Task: estimate the DD-PBE0 on HSE06 geometries result for Ga on Al's site next to interstitial H in α-Al2O3 (R-3c) (charge 0, spin 1/2, about C3 symmetry, nucleus: H with 1 Ga at 1.86 Å, 1 Al at 1.96 Å and 6 O at 2.02 to 2.07 Å, part of the defect and with the most spin) (remark: this charge is never the stable one).
Answer: isotropic ¹H HFCC a_iso 1404 MHz, ¹H dipolar hyperfine coupling T (A∥ = a_iso + 2T) 8.10 MHz and Voronoi spin population of the atom 0.649 electrons